[PBEsol] orthorhombic Sc2MnCuSi4 (Amm2), -2.4% isotropic strain within the (001) plane: density of states within about 0.2 eV of the Fermi level = 0.543 states/eV per atom, energy relative to the unstrained cell = 18.26 meV/atom, mean in-plane stress, positive in tension = -8.604 GPa
[SG4] rhombohedral CdInSbTe (R3m): volume = 34.4 Å³/atom
[SevenNet-l3i5 (machine-learned potential)] trigonal Eu2H3I (P-3m1) (remark: without LO-TO splitting): highest zone-center phonon frequency = 977 cm-1
[vdW-DF-cx] rhombohedral CaLa2IrO6 (R-3): density of states within about 0.2 eV of the Fermi level = 0.517 states/eV per atom, spin polarisation near the Fermi level = -79.42 %, largest spin moment on one atom = 0.575 μB
[PBEsol] ilmenite-type zinc tin trioxide (R-3): bulk modulus = 163 GPa
[r2SCAN] orthorhombic Pb3MgHg2Te6 (Cmmm), external pressure of 8 GPa: density of states within about 0.4 eV of the Fermi level = 0.237 states/eV per atom
[HSE06] rhombohedral LiLa2FeO6 (R-3), +1.5% strain along [0001], no Poisson relaxation (remark: not the ground state): mean distance to the nearest neighbour = 1.978 Å, shortest distance from O to its first shell of neighbours = 1.836 Å, longest distance from O to its first shell of neighbours = 2.050 Å
[PBEsol] orthorhombic WRuIr2O8 (Cmm2), uniaxial [100] strain of +1%: density of states within about 0.4 eV of the Fermi level = 0.479 states/eV per atom
[LDA] monoclinic CdClI (C2/m): mean electron effective mass = 0.26 m_e
[r2SCAN] Au3TaTe4 (P-42m), -1% biaxial strain in the (001) plane: volume = 28.5 Å³/atom
[TASK] ZnCoTe2 (P-4m2): net magnetic moment = 0.00 μB/atom
[HSE06] monoclinic C5FeS5 (C2/c): calculated smallest direct gap = 2.895 eV, hole mass (harmonic mean over directions) = 1.988 m_e